When In_Hf in CdI2-type hafnium diselenide (doped with 25% indium) is calculated with TASK, the calculated largest energy gap near the Fermi level is 1.079 eV and the calculated energy gap between occupied and unoccupied states is 0.000 eV. Experiment gives undoped HfSe2 (P-3m1) a band gap of 1.1 eV.

We ran DFT-HSE06 on Co2PtNi8 (C2/m) (remark: doubtful: the cells may be in different spin or electronic states, so their differences needn't come from the stated change) and found that its near-E_F spin polarization is -41.71 % and its maximum site-projected spin moment is 2.158 Bohr magnetons.

We ran DFT-r2SCAN on N_C in yttrium carbide Y₅C (No. 166) (site fraction 1/4) and found that its cell length a is 3.582 Å, its c-axis lattice parameter is 45.30 Å, its mean dopant–neighbour distance over the 6 closest atoms is 2.458 Å and its ΔV_atom/V_atom is -1.457 %.

We ran DFT-PBEsol on a (100) slab of barium silver antimonide BaAgSb (roughly 7 angstroms thick, using the ordered phase's crystallographic axes, outermost silver atoms replaced by gold) and found that its DOS near E_F (about ±0.2 eV) is 0.549 states/eV per atom.